Computed values

At the PET-OMAD-S (machine-learned potential) level, AgInBi (110) (F-43m) (12.0 Å slab) shows a surface energy per unit area of 0.50 J m⁻². According to HSE, BaPdIn (001) (P2_13) (10.7 Å slab) (remark: doubtful: it includes the strain energy of another functional's geometry) has a surface energy per unit area of 0.63 J m⁻².